Crystal & Case & Method & Remark & Result \\
\hline
SiH$_3$SiH$_2$SiH$_2$* → SiH$_3$SiH$_2$* + SiH$_2$* on Ni-terminated δ-Ni$_2$Si(100) (lattice parameters b < a < c) & - & rev-vdW-DF2 & not checked against measurements; an adsorbate has partly split; a bond is so stretched that an adsorbate may be little more than its pieces & reaction energy relative to isolated adsorbed species, without coadsorbate interactions -0.24 eV \\
OH-terminated amorphous Al$_2$O$_3$ (7.2 OH nm⁻²) & reaction O-H* + MoCl5 → O-MoCl4* + HCl at a full inhibitor layer of aniline (bound by aniline + OH* → C6H6N* + H2O; 4.5 per nm²), less one molecule per cell,, 1.11 nm² surface unit cell & r2SCAN+rVV10 & not checked against measurements; a surface atom is drawn up, over an unknown barrier; one patch of a glass that a learned potential made; the slab has a lower form & ΔE$_r$ for forming the adsorbed products from the non-interacting reactants 0.75 eV; ΔE$_{rxn}$ (separated reactants → separated products) 0.59 eV \\